compound & space group & system & functional & work function φ [eV] \\
\hline
AuCuSn8 & C222 & (100) surface, 6.4 Å film & r2SCAN & 4.20 \\
Ag1 In1 & - & film with its surfaces parallel to the (100) planes, thickness t ≈ 7 Å (ordered-cell indices), Bi substitution at the outermost In sites & r2SCAN+rVV10 & 4.21 \\